Calculated properties

cubic Rh (Fm-3m, no. 225), free-standing (111) nanofilm (thickness 1.32 nm), 6 atomic layers, 300 K, current along [10-1]; DFT (r2SCAN) (remark: not checked against measurements; magnetic here, unlike the bulk, perhaps spuriously; functionals differ widely on its moments); ballistic-limit G/W (chemical potential shift Δμ = -0.2 eV) 33.3 G₀/nm; ballistic-limit G/W (chemical potential shift Δμ = -0.1 eV) 32.3 G₀/nm; ballistic-limit G/W (chemical potential shift Δμ = +0.1 eV) 30.7 G₀/nm; ballistic-limit G/W (chemical potential shift Δμ = +0.2 eV) 31.3 G₀/nm
cubic Ir (Fm-3m, no. 225), free-standing (100) nanofilm (thickness 1.16 nm), 6 atomic layers, 300 K, current along [001]; RPBE on rescaled r2SCAN geometries (remark: not checked against measurements); ballistic conductance normalised to width 25.8 G₀/nm; conductance per unit cross-section in the ballistic limit 1.71 ×10¹⁵ S/m²; bulk-normalized ballistic conductance per area 0.852; conductivity normalised by its bulk value at the same constant τ 0.679
cubic IrAl (Pm-3m, no. 221), free-standing (111) nanofilm (thickness 1.82 nm), 21 atomic layers, both faces Al-terminated, 300 K, current along [10-1]; PBEsol on rescaled r2SCAN geometries (remark: not checked against measurements); ballistic conductance normalised to width 9.03 G₀/nm; conductance per unit cross-section in the ballistic limit 0.386 ×10¹⁵ S/m²; bulk-normalized ballistic conductance per area 1.20; conductivity normalised by its bulk value at the same constant τ 0.955
hexagonal MoP (P-6m2, no. 187), free-standing (10-10) nanofilm (thickness 3.08 nm), 22 atomic layers, unlike faces with the top one P-terminated, 300 K, current along [1-210]; DFT (r2SCAN) (remark: not checked against measurements); ballistic conductance normalised to width 20.8 G₀/nm; conductance per unit cross-section in the ballistic limit 0.524 ×10¹⁵ S/m²; bulk-normalized ballistic conductance per area 0.874; conductivity normalised by its bulk value at the same constant τ 0.724
cubic NiAl (Pm-3m, no. 221), free-standing (110) nanofilm (thickness 0.61 nm), 3 atomic layers, with 8.6 Cl atoms/nm² adsorbed in an ordered layer on the top face, 300 K, current along [001]; PBEsol on rescaled r2SCAN geometries (remark: not checked against measurements; the adsorbed atoms are so close that they probably repel and overlap); ballistic conductance normalised to width 6.29 G₀/nm; conductance per unit cross-section in the ballistic limit 0.802 ×10¹⁵ S/m²; bulk-normalized ballistic conductance per area 0.806; conductivity normalised by its bulk value at the same constant τ 0.634; ballistic conductance relative to the clean film along the same crystal direction 0.668
hexagonal Ru (P63/mmc, no. 194), free-standing (10-10) nanofilm (thickness 3.05 nm), 26 atomic layers, both faces Ru-terminated and cut 0.78 Å above the next layer, 300 K, current along [0001]; DFT (r2SCAN) (remark: not checked against measurements; magnetic here, unlike the bulk, perhaps spuriously; functionals differ widely on its moments); ballistic conductance normalised to width 46.4 G₀/nm; conductance per unit cross-section in the ballistic limit 1.18 ×10¹⁵ S/m²; bulk-normalized ballistic conductance per area 0.702; conductivity normalised by its bulk value at the same constant τ 0.502; ratio of majority-spin to total ballistic conductance 51 %
cubic Mo (Im-3m, no. 229), free-standing (110) nanofilm (thickness 0.67 nm), 3 atomic layers, with 7.1 F atoms/nm² adsorbed in an ordered layer on the top face, 300 K, current along [001]; DFT (r2SCAN) (remark: not checked against measurements); ballistic conductance normalised to width 9.25 G₀/nm; conductance per unit cross-section in the ballistic limit 1.07 ×10¹⁵ S/m²; bulk-normalized ballistic conductance per area 0.870; conductivity normalised by its bulk value at the same constant τ 0.679; ballistic conductance relative to the clean film along the same crystal direction 0.722
orthorhombic NiSi (Pnma, no. 62), free-standing (010) nanofilm (thickness 3 nm), 18 atomic layers, 300 K, current along [100]; DFT (r2SCAN) (remark: not checked against measurements); ballistic conductance normalised to width 22.4 G₀/nm; conductance per unit cross-section in the ballistic limit 0.577 ×10¹⁵ S/m²; bulk-normalized ballistic conductance per area 0.892; conductivity normalised by its bulk value at the same constant τ 0.719